DFT results

MACE-MPA-0 (machine-learned potential) predicts that Pt$_4$La$_3$Ge$_2$ in C2/m has a mean atomic volume of 22.9 A^3/atom.
PBEsol gives RuNb$_2$Ta$_2$ (101) in I4/mmm (slab thickness = 9.4 Å) an electronic DOS in a window of about ±0.2 eV centered on the Fermi energy of 0.735 states/eV per atom.
mBEEF gives YNi2Cu4 in I4/mmm (remark: doubtful: it includes the strain energy of another functional's geometry) a ΔE$_f$ of -0.17 eV per atom.
HISS predicts that PbSnRu in Ima2 has a v$_L$ (polycrystal) of 4.218 km/s, a transverse sound velocity v$_t$ of the polycrystalline aggregate of 2.296 km/s and a Θ$_D$ (elastic) of 280.9 K.
HSE06 predicts that a neutral Si-site vacancy (V$_{\mathrm{Si}}$) (next to 1 C) in GeSiC in Cm (supercell of 36 atoms) has an electronic DOS in a window of about ±0.4 eV centered on the Fermi energy of 0.134 states/eV per atom.
PET-OMAD-S (machine-learned potential) predicts that a neutral Au-site vacancy (V$_{\mathrm{Au}}$) in AuLaBaTe$_3$ in Cmcm (relative to the pure elements, supercell of 36 atoms) has a formation energy E$_f$ of 0.46 eV.
PBEsol predicts that substitutional Ag on the Mo site (Ag$_{\mathrm{Mo}}$) in wolframite-type magnesium molybdate (1 out of 4) has a ΔE$_{sub}$ of 11.49 eV.
SG4 gives InPd$_6$La$_2$ (10$\bar{1}$1) in P$\bar{3}$m1 (slab thickness = 3.9 Å) (remark: doubtful: it includes the strain energy of another functional's geometry) a surface energy σ of 1.23 J m⁻².
HSE06 gives InCuPtHf (110) in F$\bar{4}$3m (slab thickness = 6.8 Å) a WF of 4.38 eV.
r²SCAN gives Al$_5$CoSc$_3$ in Amm2 an a-axis length of 4.242 angstrom, a length of lattice vector b of 11.83 angstrom and a cell parameter along the c axis of 6.304 angstrom.
LDA gives Au$_6$GeBi$_2$ (0001) in P$\bar{3}$m1 (slab thickness = 12.3 Å) (remark: doubtful: it includes the strain energy of another functional's geometry) a surface energy σ of 0.86 J m⁻².
r²SCAN predicts that Pt substituting for Mo in A15 Mo3Ge in Pm-3n (1 in 24) has a ΔE$_{sub}$ of 1.27 eV.
WC gives substitutional Pd on the Pt site (Pd$_{\mathrm{Pt}}$) (next to 4 Pt and 8 Ti) in Pt$_3$Ti$_5$ in Cmmm (1 out of 12) (remark: doubtful: it includes the strain energy of another functional's geometry) a ΔE$_{sub}$ of 0.72 eV.
MS1 gives NbTa$_4$TiGe$_3$ in R3 an electronic DOS in a window of about ±0.4 eV centered on the Fermi energy of 0.511 states/eV per atom.
HSE06 gives Pt$_3$Rh (11$\bar{2}$0) in R$\bar{3}$m (slab thickness = 12.4 Å) an electronic DOS in a window of about ±0.2 eV centered on the Fermi energy of 1.041 states/eV per atom.
HSE06 predicts that PdCo$_3$ (100) in I4/mmm (slab thickness = 7.2 Å) (remark: doubtful: the run may have ended in a false, metastable or unconverged electronic or spin state) has a WF of 4.29 eV.